Formula  Symmetry  Case  Method  Remark  Result
SiNiGe  Pnma  -  DFT-r2SCAN  -  formation energy from the elements -0.06 eV atom⁻¹
Co5In2Ni  R3m, No. 160  -  PET-OMat-S (machine-learned potential)  -  K0 127 GPa
Mg2ZnAs2  Ibam, No. 72  uniaxial strain ∥ [001]: -3%  TM  -  energy relative to the unstrained structure 3.951 meV/atom; longitudinal stress in uniaxial tension (+) or compression (−) -2.225 GPa
CaBiSe2Br  C2/m  -1.5% biaxial strain in the (001) plane  MACE-MPA-0+D3(BJ) (machine-learned potential)  -  average volume per atom 28.7 Å3/atom
FePd3  I4/mmm, No. 139  -  DFT (LDA)  -  DOS near EF (about ±0.2 eV) 0.792 states/eV per atom; average electron speed at the Fermi level 2.966 10⁵ m/s; spin polarisation of the electronic states near the Fermi level -38.70 %; shear modulus (VRH average) 79.37 GPa; Young's modulus (Voigt–Reuss–Hill average) 212.6 GPa; elastic stiffness c11 274.0 GPa
AgAlSe2O8  C2/m, No. 12  at a pressure of 4 GPa  DFT-r2SCAN  doubtful  directional harmonic mean hole mass ⟨1/mh*⟩⁻¹ 2.186 m_e
BaLa2Pt  R-3m, No. 166  -  DFT-PBEsol  -  θD from elastic constants 106.7 K
W6PtCu  P4/mmm  -  EAM (force field)  -  shear modulus (VRH average) 32.60 GPa; Young's modulus (Voigt–Reuss–Hill average) 91.14 GPa; elastic stiffness c11 210.8 GPa; elastic stiffness c12 150.5 GPa; elastic stiffness c13 155.8 GPa; elastic stiffness c33 143.7 GPa
In2Ti2O7  C2/m, No. 12  (001) plane strained biaxially by +2%, remaining dimensions unchanged  DFT-PBEsol  -  computed band gap 2.92 eV
FrTlMnF5  Pmmm, No. 47  -  AK13  -  directional harmonic mean hole mass ⟨1/mh*⟩⁻¹ 3.021 m_e; maximum local spin moment 3.794 Bohr magnetons
GeSi2  P3m1, No. 156  -  DFT-PBEsol  -  computed band gap 0.40 eV
Ti2Mg3Al3  Pmmm  -  DFT-PBEsol  -  DOS near EF (about ±0.2 eV) 0.487 states/eV per atom
LaPtSbO6  P-31m, No. 162  -  BEEF-vdW  -  configurational energy (P312 ordering taken as zero) 48.40 meV/atom
Sb2S7  P-1, No. 2  (001) plane strained biaxially by -1%  r2SCAN+D3(BJ)  -  average volume per atom 25.9 Å3/atom
K2PdHg2Cl8  C2/m, No. 12  -  DFT-r2SCAN  -  average volume per atom 27.0 Å3/atom
SrPbHgO2Cl2  Cm, No. 8  -  MACE-MPA-0 (machine-learned potential)  -  lowest Γ-point phonon frequency excluding acoustic modes (imaginary reported as negative) 50.92 cm⁻¹